r2SCAN predicts that Ta2Nb6V [P-1] has a mean Bader effective charge Q_B of Ta of -0.12 e, a mean Bader effective charge Q_B of Nb of 0.01 e and a mean Bader effective charge Q_B of V of 0.20 e.

r2SCAN+rVV10 predicts that La4BiTeSe2 [P2/m] has a mean Bader effective charge Q_B of La of 1.53 e, a mean Bader effective charge Q_B of Bi of -1.60 e, a mean Bader effective charge Q_B of Te of -1.40 e and a mean Bader effective charge Q_B of Se of -1.55 e.

r2SCAN predicts that MgPd6Bi [P4/mmm] has a mean Bader effective charge Q_B of Mg of 1.61 e, a mean Bader effective charge Q_B of Pd of -0.40 e and a mean Bader effective charge Q_B of Bi of 0.76 e.

r2SCAN predicts that ScTaRh2Bi2 [Pmn2_1] has a mean Bader effective charge Q_B of Sc of 1.56 e, a mean Bader effective charge Q_B of Ta of 1.38 e, a mean Bader effective charge Q_B of Rh of -1.25 e and a mean Bader effective charge Q_B of Bi of -0.22 e.